Calculated properties

Compound, Space group, System, Functional, Néel temperature T_N from force-theorem exchange parameters [K], lab value
CuMn2InTe4, I-42m, transition: Néel, "PBE force theorem, Monte Carlo", 297, -
manganese(I) bromide, #166, transition: Néel, "PBE force theorem, Monte Carlo", 432, -
zinc-blende cobaltous oxide, -, transition: Néel, "PBE force theorem, Monte Carlo", 82, "CoO (rocksalt, Fm-3m): Néel temperature 291 K (bulk, approximate)"
KPdCrF6, R-3m, transition: Néel, "PBE force theorem, Monte Carlo", 437, -
cobaltic fluoride, #15, transition: Néel, "PBE force theorem, Monte Carlo", 217, CoF3 (perovskite): Néel temperature 460 K
NiTcO3, #155, transition: Néel, "PBE force theorem, Monte Carlo", 668, -